{"formula": "zinc-blende AsGa", "sg": "No. 216", "case": "Te–Ga defect pair (Te_{As}–Ga_{As}), lowest formation energy configuration for each q", "xc": "HSE", "remark": "the spin is unsure", "transition level above the valence band top at a hydrostatic volume change of -1.5% (+1/0) [eV]": 0.245, "transition level above the valence band top at a hydrostatic volume change of +1.5% (+1/0) [eV]": 0.299, "transition level above the valence band top at +2% biaxial strain in the (001) plane in the most favourable orientation (+1/0) [eV]": 0.181, "transition level above the valence band top at -1% strain under uniaxial stress along [110] in the most favourable orientation (+1/0) [eV]": 0.228, "transition level above the valence band top at +1% strain under uniaxial stress along [110] in the most favourable orientation (+1/0) [eV]": 0.254}